We ran TASK on r2SCAN geometries on Sb_Mg-doped MgZnO₂ (Pmc21) at 6.25% site fraction, 1.3×10²¹ Sb/cm³ (ordered alloy, periodic neutral dopants, undoped r2SCAN lattice, site symmetry m, no SOC) (remark: the same calculation in HSE06 missed its lab check; another form is close in energy, and other methods may prefer it) and found that its absorption-edge blueshift of the pristine host in the rigid-band approximation (RBA) at equivalent electron doping is 1.032 eV, its Drude effective mass of the dopant-free host with as many conduction electrons, modelled with rigid bands is 0.515 m_0 and its bare plasma frequency ω_p of the pristine host under rigid-band n-type doping to the same carrier density is 1.88 eV.
When P on Si's site next to Y on Zr's site in ZrSiO4 (I41/amd) (charge +1, spin 1/2, about Cs symmetry, nucleus: P with 4 O at 1.53 to 1.54 Å, part of the defect, 5.29 Å from the atom with the most spin) is calculated with DD-PBE0 on HSE06 geometries, the net spin within the atom's Voronoi cell is 0.000 electrons.
When a lithium–sulfur defect pair (Liᵢ–S_O) in m-hafnium oxide (defect charge +1, O site with CN = 3, host d(O–Hf) = 2.04–2.14 Å) is calculated with r²SCAN, the Bader effective charge of an individual Hf atom at a distance of 2.0 Å from the defect center is 2.50 e, the Bader effective charge of an individual O atom at a distance of 2.2 Å from the defect center is -1.33 e, the Bader effective charge of an individual O atom at a distance of 2.3 Å from the defect center is -1.35 e, the Bader effective charge of an individual O atom at a distance of 2.4 Å from the defect center is -1.36 e, the Bader effective charge of an individual Hf atom at a distance of 2.4 Å from the defect center is 2.58 e and the Bader effective charge of an individual O atom at a distance of 2.7 Å from the defect center is -1.38 e.
When the reaction SiH3CH3* → SiH2CH3* + H* on Si-terminated IrSi(011) (axes b < a < c) precovered with 8.9 CH3 per nm² (slab cell with a surface area of 1.57 nm²) is calculated with optB88-vdW//rev-vdW-DF2 (remark: the same calculation in rev-vdW-DF2 missed its lab check on clean surfaces' barriers; the layer has a lower arrangement that the search missed; counts from the reactant's rearranged layer; the top may be too high, as its layer is in a higher form than the reactant's; the clean surface's value is doubtful), the TS energy shift, covered minus clean surface, gas-referenced is 2.29 eV.